Calculated properties

Crystal; Case; Method; Remark; Mean ICOHP in the starting surface of the oxygen–titanium back bonds that remain intact, surface O subsequently bonded to 1 added H [eV]; Mean ICOHP per intact O–Ti back bond in the modified surface, surface O carrying 1 added H [eV]
fluorinated anatase TiO2(001), with 4.7 terminal F per nm², after adsorbing 0.8 HF per nm²; 1.28 nm² cell; r²SCAN+rVV10; "a rebuilt layer, which a real surface needn't reach; from a provisional projection"; -5.91; -6.83